DFT results

We ran scalar-relativistic r²SCAN on a two-atom system of uncharged S and Ir in free space (lowest-energy state found, zero impact parameter, as a function of c.m. collision energy) (remark: not checked against measurements; lacks spin-orbit coupling, which matters here) and found that its minimum approach distance at an energy of 1 eV is 1.597 angstrom, its minimum approach distance at an energy of 3 eV is 1.549 angstrom, its minimum approach distance at an energy of 10 eV is 1.438 angstrom, its minimum approach distance at an energy of 30 eV is 1.272 angstrom and its minimum approach distance at an energy of 100 eV is 1.043 angstrom. When a two-atom system of uncharged K and Zn in free space (lowest-energy state found, zero impact parameter, as a function of c.m. collision energy) is calculated with scalar-relativistic ωB97M-V (remark: not checked against measurements), the minimum approach distance at an energy of 1 eV is 2.499 angstrom, the minimum approach distance at an energy of 3 eV is 2.075 angstrom, the minimum approach distance at an energy of 10 eV is 1.604 angstrom, the minimum approach distance at an energy of 30 eV is 1.273 angstrom, the minimum approach distance at an energy of 100 eV is 0.963 angstrom and the minimum approach distance at an energy of 300 eV is 0.717 angstrom. We ran scalar-relativistic Hartree-Fock on a two-atom system of uncharged Na and Rh in free space (lowest-energy state found, zero impact parameter, as a function of c.m. collision energy) (remark: not checked against measurements) and found that its minimum approach distance at an energy of 1 eV is 2.140 angstrom, its minimum approach distance at an energy of 3 eV is 1.849 angstrom, its minimum approach distance at an energy of 10 eV is 1.522 angstrom, its minimum approach distance at an energy of 30 eV is 1.239 angstrom, its minimum approach distance at an energy of 100 eV is 0.963 angstrom and its minimum approach distance at an energy of 300 eV is 0.715 angstrom. When a two-atom system of uncharged As and Rb in free space (lowest-energy state found, zero impact parameter, as a function of c.m. collision energy) is calculated with scalar-relativistic MP2 (remark: not checked against measurements), the minimum approach distance at an energy of 1 eV is 2.331 angstrom, the minimum approach distance at an energy of 3 eV is 2.051 angstrom, the minimum approach distance at an energy of 10 eV is 1.706 angstrom, the minimum approach distance at an energy of 30 eV is 1.418 angstrom, the minimum approach distance at an energy of 100 eV is 1.110 angstrom and the minimum approach distance at an energy of 300 eV is 0.844 angstrom. When a two-atom system of uncharged Ta and Pt in free space (lowest-energy state found, zero impact parameter, as a function of c.m. collision energy) is calculated with scalar-relativistic ωB97M-V (remark: not checked against measurements; lacks spin-orbit coupling, which matters here), the minimum approach distance at an energy of 1 eV is 1.798 angstrom, the minimum approach distance at an energy of 3 eV is 1.741 angstrom, the minimum approach distance at an energy of 10 eV is 1.619 angstrom, the minimum approach distance at an energy of 30 eV is 1.446 angstrom and the minimum approach distance at an energy of 100 eV is 1.214 angstrom. We ran scalar-relativistic r²SCAN on a two-atom system of uncharged He and Na in free space (lowest-energy state found, zero impact parameter, as a function of c.m. collision energy) (remark: not checked against measurements) and found that its minimum approach distance at an energy of 1000 eV is 0.1461 angstrom and its minimum approach distance at an energy of 3000 eV is 0.0699 angstrom. When a two-atom system of uncharged B and Bi in free space (lowest-energy state found, zero impact parameter, as a function of c.m. collision energy) is calculated with scalar-relativistic Hartree-Fock (remark: not checked against measurements), the minimum approach distance at an energy of 300 eV is 0.659 angstrom, the minimum approach distance at an energy of 1000 eV is 0.443 angstrom and the minimum approach distance at an energy of 3000 eV is 0.2884 angstrom. We ran scalar-relativistic PBE0 on a two-atom system of uncharged In and Bi in free space (lowest-energy state found, zero impact parameter, as a function of c.m. collision energy) (remark: not checked against measurements) and found that its minimum approach distance at an energy of 300 eV is 1.039 angstrom, its minimum approach distance at an energy of 1000 eV is 0.777 angstrom and its minimum approach distance at an energy of 3000 eV is 0.571 angstrom.